Computed values

Calculations on ordered Zr0.5Ti1.5S3 (space group P-31c, no. 163) with HSE06 yield a calculated bandgap of 0.12 eV.
Calculations on TiTeSe (space group C2/m, no. 12) with HSE06 yield a calculated bandgap of 0.00 eV.
Calculations on BaO6H4 (space group P1, no. 1) with HSE06 yield a calculated bandgap of 5.16 eV.
Calculations on K2Ag2PuSe4 (space group C2/m, no. 12) with HSE06 yield a calculated bandgap of 0.77 eV.
With HSE06, we obtain for C13H10O3S4 (space group P-1, no. 2) a calculated bandgap of 1.25 eV.
Calculations on HgVO3 (space group P-1) with HSE06 yield a calculated bandgap of 2.74 eV.
With HSE06, we obtain for LaSiAs3 (space group Pna2_1, no. 33) a calculated bandgap of 0.35 eV.
Calculations on Ca2Pd3Sn2 (space group C2/m) with r2SCAN yield a calculated bandgap of 0.00 eV.